Calculated properties

Pd5B2 (space group C2/c), (100)-oriented surface by r2SCAN meta-GGA (remark: on (100), C next to Pd, O to B and Pd) → adsorption energy ΔE_ads of CO2 dissociated into neighboring fragments, calculated with r2SCAN -0.83 eV
Pt2ZnAl (space group P21), (100)-oriented surface by r2SCAN meta-GGA (remark: on (100), C next to Pt, O to Al, Pt and Zn) → adsorption energy ΔE_ads of CO2 dissociated into neighboring fragments, calculated with r2SCAN -0.56 eV
Cr3Te4 (space group I-43m), (100)-oriented surface by r2SCAN meta-GGA (remark: on (100), C nearest to Te, O to Cr) → adsorption energy ΔE_ads of CO2 dissociated into neighboring fragments, calculated with r2SCAN 1.73 eV
MnNi3Sn2 (space group P-3m1), (11-20) surface by r2SCAN meta-GGA (remark: on (11−20), C next to Ni, O to Mn, Ni and Sn) → adsorption energy ΔE_ads of CO2 dissociated into neighboring fragments, calculated with r2SCAN -0.32 eV
Li6Rh4Pt8Ge3Si3 (space group P-3m1), (0001)-oriented surface by r2SCAN meta-GGA (remark: on the Li side of (0001), C next to Rh, O to Li and Rh) → adsorption energy ΔE_ads of CO2 dissociated into neighboring fragments, calculated with r2SCAN -2.19 eV
In8Bi (space group I4/mmm), (301) surface by r2SCAN meta-GGA (remark: on (301), nearest to In) → adsorption energy ΔE_ads of CO2 dissociated into neighboring fragments, calculated with r2SCAN 0.68 eV
InTaSe2 (space group P-6m2), (0001)-oriented surface by r2SCAN meta-GGA (remark: on the In side of (0001), nearest to In) → adsorption energy ΔE_ads of CO2 dissociated into neighboring fragments, calculated with r2SCAN 0.48 eV